Calculated properties

| formula | space group | method | width of the photon-energy range with hyperbolic dispersion [eV] | average interband ε₂ between 800 and 2500 nm |
|---|---|---|---|---|
| Sr3Mg2Sn9 intermetallic | Immm, #71 | r²SCAN | 0.00 | 45 |
| La2PdPt6B | R-3m | r²SCAN | 0.00 | 33 |
| CuZn2Ga8 intermetallic | C2/m, #12 | r²SCAN | 0.00 | 81 |
| BaSrZnGa intermetallic | R3m, #160 | r2SCAN+rVV10 | 0.00 | 30 |
| Ca2Ni3Sn intermetallic | R-3m, #166 | r²SCAN | 0.00 | 45 |
| Ca6PdPt5 intermetallic | Cmmm, #65 | r²SCAN | 0.00 | 46 |
| YbSi2 | P6/mmm | r²SCAN | 0.00 | 54 |
| Mg2CuSn intermetallic | P21/m, #11 | r²SCAN | 0.00 | 36 |